Simulation summary

formula & space group & system & theory & remark & result \\
\hline
trigonal Ca$_{3}$Ge$_{2}$In$_{4}$ & P31m & - & DFT (r2SCAN) & - & D(E) averaged from about 0.4 eV below to about 0.4 eV above E$_{F}$ 0.343 states/eV per atom \\
monoclinic Ni$_{3}$Pt$_{4}$Si$_{8}$Ti & Pm & Au at the Pt position (Au$_{\mathrm{Pt}}$) (site 2 of 4), on 1 of 8 sublattice sites & DFT (PBEsol) & - & D(E) averaged from about 0.4 eV below to about 0.4 eV above E$_{F}$ 0.424 states/eV per atom \\
AlCTi$_{2}$ MAX phase & P6$_{3}$/mmc & Sn at the Al position (Sn$_{\mathrm{Al}}$), doped with 12.5% tin & DFT (PBEsol) & - & D(E) averaged from about 0.4 eV below to about 0.4 eV above E$_{F}$ 0.376 states/eV per atom \\
TaRhNi2 & Amm2 & neutral Ni vacancy (site 1 of 3), 32-atom cell & DFT (PBEsol) & - & D(E) averaged from about 0.4 eV below to about 0.4 eV above E$_{F}$ 0.510 states/eV per atom \\
cubic CoNb$_{3}$ & Pm$\bar{3}$n & - & MS-B86bl & - & D(E) averaged from about 0.4 eV below to about 0.4 eV above E$_{F}$ 0.995 states/eV per atom \\
tetragonal CuFeGa$_{2}$Hf$_{2}$Ir$_{2}$ & P$\bar{4}$m2 & - & r²SCAN+rVV10 & - & D(E) averaged from about 0.4 eV below to about 0.4 eV above E$_{F}$ 0.521 states/eV per atom; spin polarization P close to the Fermi level 2.71 %; largest on-site spin moment 1.629 μB \\
rhombohedral Al$_{2}$PtSr & R$\bar{3}$m & - & hybrid DFT (HSE06) & - & D(E) averaged from about 0.4 eV below to about 0.4 eV above E$_{F}$ 0.545 states/eV per atom \\
La4GaSn3 & Pmm2 & Zn substituting for Sn (site 2 of 3), 1 in 12 & DFT (r2SCAN) & - & D(E) averaged from about 0.4 eV below to about 0.4 eV above E$_{F}$ 0.836 states/eV per atom \\
orthorhombic AlNiSc$_{2}$ & Pmm2 & neutral missing Ni atom (v$_{\mathrm{Ni}}$), 32-atom host supercell & DFT (PBEsol) & - & D(E) averaged from about 0.4 eV below to about 0.4 eV above E$_{F}$ 0.690 states/eV per atom \\
cubic IrNiO$_{6}$Ra$_{2}$ & Fm$\bar{3}$m & neutral native Ni interstitial (Ni$_{\mathrm{i}}$), 30-atom host supercell & DFT (PBEsol) & doubtful: the moment doesn't fit the electron count, so bands are partly filled on this k-mesh & D(E) averaged from about 0.4 eV below to about 0.4 eV above E$_{F}$ 0.508 states/eV per atom; spin polarization P close to the Fermi level -27.89 %; total magnetic moment per cell 12.89 μB; largest on-site spin moment 1.604 μB \\
tetragonal AlIr$_{4}$La$_{2}$Sn$_{3}$ & P$\bar{4}$m2 & neutral missing La atom (v$_{\mathrm{La}}$), 30-atom host supercell & DFT (r2SCAN) & - & D(E) averaged from about 0.4 eV below to about 0.4 eV above E$_{F}$ 0.569 states/eV per atom \\
orthorhombic MoS$_{8}$Ta$_{2}$W & Pmm2 & - & HSE06+D3(BJ) & - & D(E) averaged from about 0.4 eV below to about 0.4 eV above E$_{F}$ 0.299 states/eV per atom; Hill-averaged shear modulus G$_{H}$ 47.09 GPa; isotropic Young's modulus in the Voigt–Reuss–Hill (VRH) scheme 116.1 GPa; max. Γ phonon freq. (computed cell) 445.1 cm-1; ΔE$_{mix}$ vs. Pmma TaMoS$_{4}$ and Pmma TaWS$_{4}$ -0.039 meV per atom; Poisson's ratio (Voigt–Reuss–Hill average) 0.232 \\
hexagonal C$_{2}$GeV$_{4}$Zn & P$\bar{6}$m2 & N at the C position (N$_{\mathrm{C}}$), on 1 of 8 sublattice sites & r²SCAN+SOC & - & D(E) averaged from about 0.4 eV below to about 0.4 eV above E$_{F}$ 0.637 states/eV per atom \\
monoclinic Cu$_{5}$Ni$_{6}$Ta & P2/m & neutral missing Cu atom (v$_{\mathrm{Cu}}$) (next to 3 Cu, 8 Ni and 1 Ta), 24-atom host supercell & DFT (PBEsol) & - & D(E) averaged from about 0.4 eV below to about 0.4 eV above E$_{F}$ 0.773 states/eV per atom \\
rhombohedral Co$_{3}$MoSi$_{4}$ & R3 & Al at the Si position (Al$_{\mathrm{Si}}$) (next to 6 Co, 1 Mo and 6 Si), on 1 of 16 sublattice sites & DFT (r2SCAN) & - & D(E) averaged from about 0.4 eV below to about 0.4 eV above E$_{F}$ 0.700 states/eV per atom \\
tetragonal HfScZr$_{2}$ & P4/mmm & neutral Sc-on-Hf antisite defect (Sc$_{\mathrm{Hf}}$), 32-atom host supercell & v2-sregTM & - & D(E) averaged from about 0.4 eV below to about 0.4 eV above E$_{F}$ 1.414 states/eV per atom \\
monoclinic GeInLa$_{4}$ & P2$_{1}$/m & - & DFT (PBEsol) & - & D(E) averaged from about 0.4 eV below to about 0.4 eV above E$_{F}$ 1.151 states/eV per atom \\
cubic Cr$_{4}$HfNb & F$\bar{4}$3m & Mn at the Cr position (Mn$_{\mathrm{Cr}}$), on 1 of 16 sublattice sites & hybrid DFT (HSE06) & - & D(E) averaged from about 0.4 eV below to about 0.4 eV above E$_{F}$ 0.438 states/eV per atom \\
tetragonal Pd$_{5}$Se$_{8}$ & I$\bar{4}$m2 & neutral missing Se atom (v$_{\mathrm{Se}}$) (3-fold site), 26-atom host supercell & HSEsol & - & D(E) averaged from about 0.4 eV below to about 0.4 eV above E$_{F}$ 0.283 states/eV per atom \\
tetragonal GeNi$_{2}$PY & I4mm & neutral missing Ge atom (v$_{\mathrm{Ge}}$), 25-atom host supercell & hybrid DFT (HSE06) & - & D(E) averaged from about 0.4 eV below to about 0.4 eV above E$_{F}$ 0.391 states/eV per atom \\
trigonal BiGe$_{2}$InTe$_{5}$ & P3m1 & Si at the In position (Si$_{\mathrm{In}}$), on 1 of 4 sublattice sites & r²SCAN+rVV10 & - & D(E) averaged from about 0.4 eV below to about 0.4 eV above E$_{F}$ 0.221 states/eV per atom \\
Cr9Ru4 & R-3m & - & hybrid DFT (HSE06) & - & D(E) averaged from about 0.4 eV below to about 0.4 eV above E$_{F}$ 0.582 states/eV per atom \\
tetragonal PtRh & P4/nmm & neutral missing Rh atom (v$_{\mathrm{Rh}}$), 32-atom host supercell & hybrid DFT (HSE06) & - & D(E) averaged from about 0.4 eV below to about 0.4 eV above E$_{F}$ 0.932 states/eV per atom \\
ScCu4P2 & P42/mnm & neutral Sc-on-Cu antisite, 28-atom cell & hybrid DFT (HSE06) & - & D(E) averaged from about 0.4 eV below to about 0.4 eV above E$_{F}$ 0.200 states/eV per atom \\